DFT results

Formula; System; Method; Remark; ²⁷Al isotropic hyperfine coupling constant [MHz]; ²⁷Al anisotropic hyperfine constant b (A∥ = a + 2b) [MHz]
α-aluminum(III) oxide; Ge incorporated on the Al sublattice neighboring H at an interstitial site, charge +1, spin 1/2, about C1 symmetry, nucleus: Al with 6 O at 1.83 to 1.99 Å, 3.45 Å from the atom with the most spin; DFT-HSE06; "this charge is never the stable one; the isotropic part lacks core polarization"; 12.2; 1.36